Compound & Symmetry & Theory & Volume [Å³ per atom] \\
\hline
trigonal WGaLaO$_6$ & P-31c & r²SCAN & 13.2 \\